Relaxed structures from a DFT study of interstitial H near the interface of amorphous Al2O3 on bixbyite In2O3(001)

They can include metastable forms and reference structures, such as a clean host or a free molecule. Learned potentials proposed many of the starting structures, and made any amorphous part.

A periodic cell (Al44HIn48O138, net moment 1 μB), relaxed in r2SCAN:
231
Lattice="10.1571 0 0 0 10.1571 0 0 0 26.5713" pbc="T T T"
O 6.415 3.974 0.184
O 1.997 4.519 0.287
O 3.87 9.464 0.351
In 0.081 4.982 1.048
In 2.657 7.753 0.954
In 7.899 2.684 1.113
In 7.64 7.785 1.14
In 0.218 9.842 1.067
In 2.619 2.719 1.231
In 5.39 5.551 1.205
In 5.291 0.539 1.253
H 5.053 3.279 1.507
O 9.329 1.261 2.091
O 4.48 3.835 2.067
O 1.152 6.452 2.149
O 6.299 9.076 2.136
O 3.968 6.669 2.333
O 1.724 9.16 2.403
O 8.758 4.144 2.462
O 6.813 6.365 2.51
O 9.075 8.691 2.465
O 3.656 1.344 2.557
O 6.495 1.73 2.619
O 1.413 3.642 2.695
In 7.826 0.13 3.347
In 2.562 5.291 3.378
In 9.976 2.687 3.696
In 0.449 7.789 3.678
In 5.521 7.758 3.698
In 4.948 2.586 3.871
In 2.648 0.145 4.002
In 7.795 5.227 4.057
O 3.983 8.71 4.75
O 1.343 1.711 4.827
O 6.45 3.676 4.838
O 3.672 4.132 4.802
O 9.083 6.822 4.806
O 8.738 1.282 4.875
O 1.687 6.382 4.92
O 6.777 9.198 4.862
O 6.319 6.434 5.229
O 1.235 9.123 5.216
O 4.064 1.31 5.32
O 9.208 4.042 5.254
In 0.143 0.504 6.243
In 2.657 2.718 6.228
In 5.216 4.913 6.24
In 2.654 7.794 6.249
In 7.747 7.786 6.23
In 5.222 9.954 6.241
In 7.782 2.708 6.258
In 0.127 5.597 6.259
O 6.329 1.368 7.184
O 1.258 4.057 7.207
O 4.09 6.446 7.195
O 9.176 9.125 7.191
O 1.708 1.289 7.588
O 4.016 3.672 7.634
O 6.789 4.139 7.565
O 8.716 6.369 7.568
O 6.404 8.75 7.641
O 3.633 9.21 7.558
O 9.11 1.736 7.657
O 1.326 6.824 7.673
In 7.746 0.173 8.421
In 2.677 5.251 8.445
In 0.494 2.709 8.781
In 5.559 2.712 8.778
In 4.856 7.796 8.772
In 9.941 7.796 8.786
In 2.67 0.177 9.119
In 7.758 5.255 9.11
O 4.007 1.749 9.93
O 9.109 3.675 9.876
O 6.411 6.835 9.852
O 1.324 8.771 9.903
O 6.781 1.291 9.951
O 1.711 4.134 9.99
O 3.629 6.388 9.973
O 8.715 9.226 9.954
O 6.356 4.069 10.311
O 9.185 6.446 10.346
O 4.083 9.162 10.328
O 1.246 1.374 10.37
In 5.189 0.543 11.334
In 7.779 2.72 11.286
In 0.134 4.889 11.31
In 5.245 5.614 11.292
In 2.676 7.83 11.311
In 7.72 7.804 11.294
In 0.114 10.008 11.32
In 2.675 2.689 11.357
O 4.136 4.041 12.177
O 6.274 9.143 12.247
O 1.229 6.439 12.346
O 9.172 1.381 12.387
O 6.419 1.825 12.646
O 8.748 4.128 12.647
O 6.797 6.376 12.619
O 4.024 6.885 12.693
O 9.088 8.779 12.66
O 1.676 9.198 12.675
O 1.354 3.659 12.761
O 3.622 1.311 12.852
In 7.666 0.142 13.44
In 2.73 5.279 13.381
In 0.397 7.748 13.806
In 4.921 2.749 13.863
In 9.987 2.737 13.923
In 5.512 7.757 13.938
In 7.872 5.324 14.155
In 2.568 0.07 14.287
O 3.82 4.261 14.816
O 8.919 6.994 14.887
O 6.974 8.976 14.901
O 4.155 9.042 15.017
O 1.07 1.422 15.086
O 6.721 3.583 15.091
O 8.686 1.136 15.211
O 5.805 1.25 15.211
O 2.132 6.297 15.244
O 9.344 4.177 15.344
O 6.104 6.163 15.266
O 1.111 8.909 15.456
Al 7.256 2.013 15.787
Al 8.003 8.09 15.956
Al 4.785 0.141 16.094
Al 10.141 0.188 16.096
O 3.354 1.174 16.275
Al 6.033 4.753 16.259
Al 3.061 4.946 16.281
O 1.609 3.884 16.428
Al 1.923 2.1 16.721
Al 0.065 4.794 16.72
Al 1.686 7.333 16.653
O 9.143 9.076 16.933
O 4.639 4.103 17.121
O 0.13 6.525 17.206
O 7.471 4.886 17.393
O 7.075 7.613 17.366
O 0.638 1.091 17.533
O 7.312 2.069 17.555
O 2.872 6.144 17.631
O 5.584 9.9 17.589
O 1.482 8.52 18.025
O 9.773 3.951 18.317
Al 8.012 3.482 18.406
Al 7.606 6.328 18.402
Al 9.884 8.137 18.356
O 2.464 2.778 18.471
Al 4.182 3.201 18.551
Al 5.869 8.303 18.578
Al 6.53 0.817 18.707
O 4.162 8.002 18.99
Al 0.777 0.711 19.265
Al 1.107 3.596 19.341
Al 2.617 8.724 19.349
O 5.033 1.822 19.378
Al 3.377 6.226 19.385
O 6.226 6.599 19.406
O 8.919 6.955 19.45
O 6.835 9.414 19.599
O 9.763 9.538 19.609
O 6.95 3.914 19.721
O 4.302 4.565 19.654
O 2.478 0.276 19.763
O 7.742 1.452 20.034
O 0.323 2.198 20.164
O 1.891 4.888 20.243
O 2.131 7.335 20.304
Al 5.961 5.315 20.591
Al 8.258 9.838 20.645
Al 3.951 1.021 20.76
Al 6.506 2.567 20.904
O 4.307 6.261 21.213
Al 8.585 6.786 21.247
Al 3.71 4.249 21.414
Al 9.276 2.271 21.542
O 3.123 2.481 21.511
Al 1.678 6.168 21.626
O 5.555 1.226 21.726
O 7.328 5.68 21.735
O 5.467 3.947 21.788
O 7.917 8.378 21.782
O 3.758 9.506 21.769
O 9.19 0.541 22.005
O 10.071 6.123 22
O 7.774 2.946 22.101
Al 3.999 7.728 22.171
O 0.162 3.388 22.498
O 2.506 4.68 22.681
Al 1.847 2.868 22.805
O 1.513 0.985 22.95
O 2.422 7.347 22.859
Al 6.961 4.24 23.069
Al 2.959 0.012 23.194
Al 6.957 8.315 23.311
Al 0.023 0.087 23.382
Al 9.985 4.956 23.392
Al 5.752 1.197 23.465
O 5.238 7.743 23.466
O 0.146 8.587 23.939
O 6.915 10.031 23.967
O 4.133 0.936 24.124
O 6.192 2.734 24.163
O 8.457 4.687 24.157
O 6.15 5.394 24.16
O 7.986 7.411 24.394
Al 1.784 7.71 24.531
O 1.674 3.163 24.595
O 0.875 5.875 24.565
O 2.532 9.352 24.645
O 9.497 1.066 24.759
Al 4.845 6.372 24.847
Al 2.344 4.874 25.156
Al 7.529 5.855 25.2
O 4.123 4.593 25.262
Al 7.935 0.363 25.363
O 3.158 6.815 25.447
Al 9.477 7.798 25.373
Al 0.473 2.255 25.539
Al 5.265 3.272 25.548
Al 3.252 0.466 25.74
O 6.058 6.78 26.228
O 0.896 8.076 26.31
O 8.635 9.163 26.291
O 4.221 2.014 26.443
O 1.598 1.17 26.503
O 6.955 1.164 26.522
O 9.613 3.233 26.542
O 8.803 6.361 26.512

A periodic cell (Al44HIn48O138, net moment 1 μB), relaxed in r2SCAN:
231
Lattice="10.1571 0 0 0 10.1571 0 0 0 26.5713" pbc="T T T"
O 1.949 4.487 0.237
O 3.868 9.46 0.337
O 6.154 3.761 0.35
In 2.643 7.777 0.964
H 5.636 3.322 1.058
In 0.082 4.951 1.087
In 0.222 9.831 1.071
In 7.972 2.575 1.161
In 7.645 7.752 1.163
In 5.278 0.528 1.262
In 2.667 2.771 1.255
In 5.253 5.596 1.302
O 9.356 1.225 2.13
O 1.182 6.439 2.13
O 6.317 9.078 2.138
O 4.218 4.039 2.191
O 3.954 6.844 2.396
O 1.72 9.173 2.411
O 3.66 1.344 2.541
O 8.715 4.124 2.452
O 6.788 6.345 2.516
O 9.083 8.665 2.466
O 6.493 1.739 2.603
O 1.346 3.65 2.671
In 7.827 0.109 3.363
In 2.63 5.247 3.352
In 9.982 2.686 3.732
In 0.475 7.763 3.674
In 5.522 7.783 3.723
In 4.908 2.677 3.792
In 2.658 0.156 4.011
In 7.781 5.221 4.065
O 1.352 1.709 4.841
O 6.439 3.677 4.83
O 9.088 6.812 4.8
O 3.992 8.74 4.78
O 8.736 1.276 4.88
O 3.65 4.138 4.897
O 1.711 6.364 4.893
O 6.784 9.199 4.876
O 6.316 6.437 5.239
O 1.239 9.115 5.214
O 4.091 1.341 5.285
O 9.198 4.038 5.259
In 0.149 0.494 6.248
In 0.144 5.59 6.244
In 2.66 7.786 6.241
In 7.751 7.777 6.237
In 5.214 9.977 6.243
In 2.68 2.707 6.251
In 7.767 2.7 6.254
In 5.213 4.907 6.257
O 6.327 1.37 7.199
O 1.258 4.05 7.213
O 4.091 6.447 7.205
O 9.178 9.118 7.193
O 1.71 1.282 7.594
O 6.79 4.133 7.567
O 8.726 6.358 7.565
O 6.404 8.754 7.639
O 3.631 9.213 7.562
O 9.108 1.73 7.653
O 4.018 3.67 7.679
O 1.33 6.821 7.664
In 7.747 0.168 8.422
In 2.675 5.248 8.45
In 0.492 2.705 8.778
In 5.561 2.709 8.794
In 4.857 7.797 8.769
In 9.945 7.788 8.781
In 2.67 0.169 9.125
In 7.762 5.25 9.107
O 6.412 6.829 9.848
O 4.007 1.738 9.941
O 9.108 3.667 9.878
O 1.322 8.763 9.904
O 6.784 1.283 9.959
O 1.708 4.13 9.996
O 3.629 6.385 9.977
O 8.715 9.218 9.953
O 6.362 4.066 10.318
O 9.185 6.44 10.345
O 4.083 9.155 10.334
O 1.242 1.368 10.371
In 5.188 0.535 11.337
In 7.78 2.713 11.289
In 0.133 4.883 11.308
In 5.244 5.611 11.288
In 2.675 7.823 11.31
In 7.719 7.798 11.289
In 0.112 10.001 11.318
In 2.672 2.683 11.356
O 4.136 4.035 12.176
O 6.274 9.135 12.249
O 1.227 6.432 12.345
O 9.172 1.374 12.391
O 8.749 4.122 12.649
O 6.795 6.372 12.617
O 6.419 1.818 12.651
O 4.022 6.879 12.695
O 9.085 8.772 12.66
O 1.673 9.191 12.676
O 1.354 3.652 12.765
O 3.62 1.305 12.856
In 7.667 0.135 13.439
In 2.729 5.273 13.376
In 0.392 7.739 13.802
In 4.919 2.744 13.86
In 9.986 2.733 13.922
In 5.51 7.754 13.933
In 7.868 5.319 14.152
In 2.565 0.063 14.283
O 3.823 4.263 14.816
O 8.914 6.988 14.889
O 6.968 8.975 14.903
O 4.151 9.035 15.018
O 1.066 1.414 15.083
O 6.716 3.581 15.089
O 8.682 1.13 15.214
O 5.8 1.248 15.216
O 2.119 6.288 15.238
O 9.337 4.17 15.345
O 6.104 6.164 15.265
O 1.107 8.9 15.455
Al 7.253 2.01 15.785
Al 7.994 8.082 15.955
Al 4.781 0.135 16.092
Al 10.135 0.179 16.091
O 3.35 1.168 16.275
Al 6.022 4.75 16.251
Al 3.053 4.943 16.275
O 1.604 3.877 16.428
Al 1.68 7.333 16.643
Al 1.918 2.092 16.714
Al 0.061 4.792 16.716
O 9.136 9.067 16.931
O 4.632 4.1 17.12
O 0.127 6.522 17.206
O 7.455 4.883 17.395
O 7.062 7.61 17.368
O 0.635 1.082 17.527
O 7.308 2.067 17.556
O 2.866 6.142 17.622
O 5.575 9.899 17.592
O 1.479 8.517 18.02
O 9.763 3.948 18.312
Al 9.881 8.125 18.349
Al 8.003 3.485 18.403
Al 7.593 6.324 18.401
O 2.46 2.766 18.467
Al 4.176 3.196 18.545
Al 5.862 8.302 18.579
Al 6.528 0.818 18.702
O 4.158 7.99 18.99
Al 0.776 0.697 19.255
Al 1.098 3.586 19.329
Al 2.616 8.715 19.341
O 5.036 1.825 19.379
Al 3.351 6.208 19.378
O 6.229 6.603 19.424
O 8.911 6.946 19.445
O 6.831 9.419 19.595
O 9.76 9.527 19.604
O 6.95 3.915 19.731
O 4.299 4.557 19.652
O 2.479 0.267 19.759
O 7.749 1.457 20.04
O 0.318 2.183 20.147
O 1.884 4.894 20.21
O 2.121 7.334 20.3
Al 5.946 5.312 20.595
Al 8.257 9.825 20.637
Al 3.942 1.014 20.752
Al 6.487 2.564 20.9
O 4.291 6.245 21.216
Al 8.567 6.775 21.238
Al 3.695 4.244 21.41
Al 9.238 2.252 21.503
O 3.11 2.475 21.498
Al 1.663 6.165 21.613
O 5.544 1.217 21.717
O 5.451 3.941 21.797
O 7.308 5.675 21.755
O 7.9 8.368 21.77
O 3.759 9.493 21.773
O 9.175 0.529 21.997
O 10.057 6.117 21.981
O 7.749 2.925 22.111
Al 3.988 7.713 22.174
O 0.131 3.38 22.446
O 2.461 4.67 22.65
Al 1.807 2.851 22.769
O 1.499 0.973 22.93
O 2.412 7.335 22.857
Al 6.959 4.229 23.072
Al 2.948 0.01 23.186
Al 6.936 8.315 23.293
Al 0.008 0.084 23.375
Al 9.987 4.94 23.363
Al 5.743 1.183 23.453
O 5.235 7.7 23.467
O 0.138 8.586 23.934
O 6.894 10.021 23.961
O 4.115 0.951 24.109
O 8.462 4.692 24.144
O 6.183 2.712 24.178
O 6.158 5.343 24.215
O 7.972 7.441 24.389
O 0.858 5.884 24.538
Al 1.781 7.701 24.529
O 1.61 3.16 24.553
O 2.531 9.343 24.633
O 9.477 1.059 24.751
Al 4.826 6.328 24.855
O 4.056 4.557 25.15
Al 2.287 4.86 25.12
Al 7.558 5.897 25.16
Al 7.923 0.345 25.359
Al 9.478 7.81 25.375
Al 0.453 2.248 25.544
Al 5.113 3.2 25.462
O 3.154 6.802 25.457
Al 3.214 0.459 25.745
O 6.039 6.673 26.265
O 0.894 8.078 26.3
O 8.626 9.155 26.298
O 4.159 1.983 26.414
O 6.954 1.148 26.527
O 1.571 1.164 26.499
O 9.565 3.227 26.527
O 8.798 6.356 26.495

A periodic cell (Al44HIn48O138, charge -1), relaxed in r2SCAN:
231
Lattice="10.1571 0 0 0 10.1571 0 0 0 26.5713" pbc="T T T"
O 7.009 1.123 0.035
O 9.654 3.228 0.04
O 6.751 4.21 0.026
O 8.877 6.312 0.043
O 2.026 4.522 0.17
O 3.888 9.524 0.273
In 2.713 7.816 0.964
In 0.231 9.856 1.006
In 7.898 2.733 1.085
In 0.152 4.944 1.099
In 7.642 7.788 1.147
In 5.296 0.639 1.207
In 2.796 2.836 1.18
In 5.381 5.439 1.26
O 9.359 1.248 2.076
O 1.25 6.456 2.123
O 6.315 9.148 2.138
O 4.242 4.057 2.336
O 4.026 6.839 2.348
O 1.731 9.211 2.386
O 3.68 1.348 2.527
O 8.776 4.136 2.507
O 6.817 6.359 2.537
O 9.101 8.687 2.47
O 6.528 1.797 2.623
O 1.413 3.658 2.626
In 7.834 0.155 3.295
In 2.701 5.261 3.331
In 0.496 7.776 3.63
In 10.01 2.687 3.653
In 5.544 7.789 3.657
In 4.937 2.679 3.786
In 2.68 0.172 3.975
In 7.805 5.23 4.059
O 1.367 1.722 4.823
O 6.457 3.692 4.849
O 9.127 6.819 4.798
O 4.018 8.738 4.761
O 8.763 1.283 4.853
O 1.74 6.37 4.874
O 6.815 9.211 4.856
O 3.656 4.153 4.958
O 6.33 6.452 5.245
O 1.266 9.122 5.193
O 4.107 1.339 5.282
O 9.23 4.035 5.264
In 0.161 0.5 6.205
In 2.696 2.709 6.239
In 7.796 2.699 6.225
In 0.17 5.592 6.219
In 2.683 7.785 6.211
In 7.77 7.786 6.202
In 5.243 9.965 6.206
In 5.235 4.908 6.253
O 6.352 1.361 7.178
O 1.271 4.05 7.214
O 4.103 6.444 7.204
O 9.202 9.12 7.178
O 3.651 9.207 7.547
O 1.724 1.274 7.579
O 9.126 1.72 7.636
O 6.809 4.119 7.566
O 8.738 6.361 7.553
O 1.346 6.822 7.647
O 6.421 8.747 7.627
O 4.034 3.663 7.697
In 7.767 0.158 8.404
In 2.685 5.239 8.441
In 0.506 2.69 8.762
In 5.579 2.692 8.78
In 4.872 7.79 8.754
In 9.951 7.777 8.768
In 2.676 0.151 9.108
In 7.772 5.241 9.093
O 6.418 6.82 9.844
O 6.796 1.264 9.938
O 4.018 1.71 9.925
O 9.114 3.642 9.862
O 1.331 8.747 9.898
O 8.725 9.199 9.948
O 1.716 4.107 9.984
O 3.639 6.374 9.966
O 6.375 4.053 10.306
O 9.185 6.419 10.331
O 4.093 9.136 10.322
O 1.241 1.338 10.359
In 5.2 0.513 11.332
In 2.675 2.648 11.343
In 7.79 2.688 11.283
In 0.125 4.849 11.296
In 5.249 5.591 11.278
In 2.684 7.809 11.306
In 7.728 7.777 11.299
In 0.12 9.969 11.337
O 4.134 4.011 12.148
O 1.228 6.408 12.282
O 6.284 9.114 12.255
O 9.167 1.336 12.398
O 6.419 1.802 12.618
O 8.747 4.096 12.638
O 6.789 6.342 12.616
O 1.339 3.61 12.74
O 4.026 6.853 12.688
O 9.098 8.733 12.668
O 1.684 9.152 12.692
O 3.617 1.27 12.834
In 2.712 5.243 13.331
In 7.653 0.099 13.482
In 4.911 2.71 13.848
In 0.404 7.665 13.812
In 9.995 2.684 13.934
In 5.513 7.709 13.957
In 7.84 5.271 14.16
In 2.591 0.023 14.311
O 3.746 4.188 14.776
O 8.903 6.932 14.88
O 6.987 8.896 14.927
O 4.186 9.006 15.026
O 5.833 1.19 15.123
O 1.07 1.352 15.086
O 6.649 3.576 15.07
O 1.996 6.24 15.139
O 8.677 1.097 15.229
O 9.275 4.092 15.336
O 6.096 6.135 15.298
O 1.115 8.84 15.472
Al 7.24 2.016 15.756
Al 7.987 7.989 16.006
Al 4.851 0.104 16.104
Al 10.139 0.118 16.108
O 3.385 1.117 16.244
Al 2.988 4.856 16.221
Al 6.007 4.725 16.313
O 1.539 3.807 16.444
Al 1.604 7.28 16.595
Al 1.962 2.031 16.754
Al 10.108 4.692 16.75
O 9.151 8.994 16.941
O 4.567 4.081 17.125
O 0.069 6.433 17.194
O 0.694 0.978 17.534
O 7.186 2.154 17.486
O 7.397 4.86 17.464
O 2.807 6.129 17.469
O 7.107 7.555 17.476
O 5.798 9.985 17.542
O 1.439 8.352 18.085
O 9.644 3.786 18.276
Al 9.837 7.975 18.364
O 2.484 2.768 18.492
Al 7.887 3.401 18.558
Al 7.453 6.234 18.576
Al 5.956 8.403 18.623
Al 6.589 0.929 18.698
Al 4.177 3.323 18.686
O 4.255 8.268 18.709
Al 2.895 5.863 19.202
Al 0.821 0.543 19.258
Al 0.978 3.459 19.259
Al 2.726 8.627 19.276
O 5.047 1.895 19.443
O 8.876 6.83 19.524
O 6.197 6.778 19.647
O 9.782 9.387 19.634
O 2.51 0.162 19.723
O 4.199 4.786 19.671
O 6.937 9.584 19.659
O 7.824 1.872 19.835
O 6.756 4.094 19.758
O 1.455 5.016 19.854
O 0.363 2.025 20.117
O 2.436 7.204 20.31
Al 5.746 5.401 20.718
Al 8.358 9.566 20.725
Al 4.011 0.89 20.764
Al 6.382 2.649 20.922
Al 9.113 2.219 21.338
Al 8.537 6.611 21.334
Al 1.598 6.101 21.524
O 5.64 1.163 21.714
O 3.044 1.93 21.831
O 3.75 9.484 21.803
O 9.106 0.502 21.944
O 5.39 3.881 21.903
O 7.242 5.593 21.877
O 4.515 6.199 21.866
O 7.938 8.239 21.853
O 7.681 2.873 22.116
O 10.048 6.057 22.06
O 0.002 3.388 22.192
O 2.302 4.577 22.253
Al 3.954 7.797 22.362
Al 1.656 2.854 22.599
Al 4.01 4.651 22.65
O 2.334 7.262 22.832
Al 2.936 0.38 23.052
Al 6.998 4.187 23.14
O 1.303 1.125 23.232
Al 10.033 0.141 23.436
Al 7.044 8.291 23.422
Al 5.828 1.235 23.481
Al 10.031 4.797 23.463
O 5.291 7.92 23.64
O 0.07 8.643 23.957
O 6.997 10.029 23.997
O 4.213 0.986 24.141
O 6.225 2.779 24.22
O 8.441 4.626 24.203
O 3.716 4.202 24.348
O 1.136 3.554 24.352
O 5.964 5.308 24.419
Al 1.76 7.841 24.448
O 2.609 9.41 24.433
O 7.961 7.249 24.484
O 0.765 6.09 24.627
O 9.392 1.113 24.822
Al 5.013 6.758 24.99
Al 2.252 5.027 25.095
Al 7.942 0.305 25.445
Al 5.197 3.615 25.422
Al 7.529 5.629 25.442
O 3.236 6.754 25.367
Al 9.539 7.619 25.355
Al 0.428 2.325 25.465
Al 3.277 0.5 25.631
O 1.679 1.302 26.33
O 1.003 8.168 26.282
O 8.688 9.08 26.292
O 4.324 2.18 26.414
H 4.388 4.831 26.43
O 6.116 6.935 26.389

A periodic cell (Al44HIn48O138, charge +1), relaxed in r2SCAN:
231
Lattice="10.1571 0 0 0 10.1571 0 0 0 26.5713" pbc="T T T"
O 6.939 1.138 0.035
O 6.552 3.986 0.16
O 1.969 4.573 0.188
O 3.858 9.399 0.295
In 2.644 7.706 0.9
In 0.1 4.979 0.994
In 0.226 9.791 1.046
In 7.962 2.688 1.065
In 2.713 2.825 1.135
In 7.577 7.732 1.11
In 5.234 0.5 1.211
In 5.297 5.398 1.169
O 9.322 1.205 2.081
O 1.181 6.422 2.122
O 6.328 9.145 2.142
O 4.18 4.018 2.224
O 3.993 6.773 2.287
O 9.084 8.599 2.436
O 1.726 9.137 2.4
O 3.717 1.302 2.521
O 8.769 4.124 2.458
O 6.756 6.329 2.484
O 1.403 3.6 2.63
O 6.641 1.825 2.775
In 7.914 0.016 3.344
In 2.631 5.249 3.288
H 6.952 2.446 3.479
In 0.488 7.739 3.65
In 5.502 7.733 3.647
In 10.005 2.674 3.663
In 4.726 2.706 3.805
In 2.65 0.127 3.976
In 7.791 5.231 4.019
O 6.444 3.594 4.721
O 4.002 8.71 4.741
O 8.742 1.268 4.845
O 1.351 1.697 4.82
O 9.093 6.805 4.789
O 6.789 9.152 4.839
O 3.611 4.164 4.931
O 1.721 6.349 4.868
O 9.19 4.027 5.234
O 6.311 6.393 5.207
O 1.239 9.105 5.199
O 4.05 1.319 5.288
In 0.146 0.488 6.227
In 7.777 2.695 6.236
In 5.204 4.901 6.246
In 0.142 5.58 6.221
In 2.662 7.774 6.219
In 7.74 7.757 6.216
In 5.221 9.954 6.202
In 2.648 2.697 6.265
O 6.326 1.361 7.157
O 1.243 4.048 7.212
O 4.09 6.444 7.194
O 9.169 9.114 7.164
O 6.785 4.13 7.521
O 8.72 6.353 7.545
O 3.63 9.212 7.533
O 1.692 1.274 7.587
O 9.106 1.727 7.633
O 1.323 6.817 7.637
O 6.397 8.744 7.609
O 4.012 3.666 7.667
In 7.74 0.164 8.401
In 2.669 5.253 8.446
In 0.479 2.705 8.781
In 5.561 2.705 8.775
In 4.851 7.803 8.759
In 9.942 7.791 8.765
In 2.67 0.172 9.113
In 7.754 5.258 9.092
O 6.411 6.841 9.832
O 6.784 1.296 9.926
O 4.001 1.748 9.924
O 9.1 3.682 9.864
O 1.322 8.768 9.882
O 8.716 9.223 9.93
O 1.699 4.138 9.985
O 3.625 6.397 9.963
O 6.353 4.08 10.286
O 9.184 6.447 10.324
O 4.083 9.167 10.312
O 1.244 1.376 10.357
In 5.183 0.552 11.328
In 7.781 2.733 11.278
In 0.133 4.902 11.311
In 5.248 5.63 11.287
In 2.673 7.84 11.306
In 7.722 7.809 11.286
In 0.111 10.012 11.309
In 2.669 2.7 11.353
O 4.128 4.063 12.168
O 6.278 9.158 12.226
O 1.229 6.455 12.338
O 9.176 1.397 12.372
O 6.412 1.844 12.614
O 8.751 4.144 12.649
O 6.801 6.386 12.61
O 9.091 8.785 12.645
O 4.025 6.904 12.685
O 1.679 9.219 12.658
O 3.616 1.34 12.845
O 1.358 3.677 12.763
In 7.669 0.165 13.422
In 2.728 5.302 13.392
In 4.927 2.789 13.839
In 0.406 7.765 13.81
In 9.984 2.765 13.934
In 5.502 7.782 13.936
In 7.884 5.347 14.168
In 2.543 0.111 14.28
O 3.88 4.339 14.825
O 8.931 7.015 14.898
O 6.972 9 14.87
O 4.149 9.103 15.004
O 1.069 1.469 15.104
O 6.729 3.617 15.066
O 8.682 1.165 15.192
O 5.804 1.304 15.171
O 2.115 6.335 15.238
O 6.117 6.197 15.266
O 9.367 4.206 15.37
O 1.105 8.959 15.436
Al 7.259 2.049 15.778
Al 7.993 8.118 15.933
Al 4.767 0.225 16.062
Al 10.136 0.224 16.102
Al 6.008 4.764 16.236
O 3.343 1.239 16.305
Al 3.096 5.004 16.293
O 1.644 3.945 16.453
Al 1.72 7.383 16.657
Al 1.907 2.155 16.763
Al 0.086 4.826 16.758
O 9.123 9.102 16.916
O 4.638 4.121 17.154
O 0.184 6.556 17.248
O 7.039 7.661 17.339
O 7.465 4.91 17.368
O 0.605 1.139 17.549
O 7.332 2.125 17.543
O 5.642 10.013 17.514
O 3.041 6.277 17.586
O 1.441 8.603 17.983
Al 9.845 8.151 18.33
Al 8.021 3.532 18.414
O 9.792 4.006 18.379
Al 7.461 6.341 18.376
O 2.418 2.836 18.531
Al 5.869 8.459 18.463
Al 4.144 3.246 18.593
Al 6.534 0.894 18.696
O 4.19 8.244 18.942
O 5.945 6.52 19.228
Al 0.728 0.735 19.283
Al 3.802 6.437 19.286
Al 2.581 8.783 19.29
O 5.005 1.848 19.381
O 8.768 6.989 19.418
Al 1.091 3.611 19.475
O 6.829 9.449 19.559
O 9.733 9.536 19.624
O 6.91 3.948 19.703
O 4.203 4.601 19.709
O 2.426 0.304 19.781
O 7.704 1.479 20.021
O 2.193 7.272 20.098
O 0.272 2.2 20.214
O 1.816 4.735 20.643
Al 5.9 5.301 20.594
Al 8.215 9.889 20.648
Al 3.938 1.031 20.762
Al 6.5 2.587 20.906
O 4.377 6.362 21.195
Al 8.493 6.848 21.223
Al 1.546 6.338 21.426
O 3.098 2.446 21.538
Al 3.626 4.247 21.494
Al 9.317 2.308 21.644
O 5.558 1.228 21.73
O 7.25 5.742 21.692
O 5.444 3.946 21.784
O 7.846 8.429 21.789
O 3.738 9.501 21.761
O 9.993 6.192 21.936
O 9.136 0.569 22.038
O 7.789 3.009 22.081
Al 3.998 7.741 22.206
O 0.224 3.409 22.598
O 2.35 7.318 22.73
Al 1.912 2.825 22.925
O 1.459 0.956 22.957
Al 6.911 4.254 23.061
O 2.825 4.485 23.089
Al 2.915 0.004 23.167
Al 6.918 8.327 23.34
Al 10.133 0.062 23.397
Al 9.944 5.004 23.351
Al 5.706 1.195 23.473
O 5.205 7.766 23.52
O 0.102 8.553 23.923
O 6.866 10.035 24.015
O 4.079 0.923 24.111
O 8.416 4.712 24.115
O 6.176 2.721 24.179
O 6.096 5.389 24.16
O 7.939 7.396 24.409
O 0.869 5.862 24.488
Al 1.742 7.644 24.451
O 2.505 9.29 24.591
O 1.735 3.014 24.704
O 9.466 1.019 24.803
Al 4.853 6.394 24.892
Al 2.432 4.809 25.015
Al 7.493 5.816 25.219
O 3.139 6.774 25.323
Al 7.895 0.336 25.404
Al 9.447 7.77 25.37
Al 0.48 2.177 25.577
Al 5.333 3.24 25.627
O 4.222 4.614 25.595
Al 3.206 0.412 25.711
O 6.056 6.76 26.276
O 0.878 8.048 26.294
O 8.602 9.126 26.308
O 4.249 1.954 26.435
O 1.596 1.092 26.542
O 9.634 3.211 26.523
O 8.799 6.33 26.501
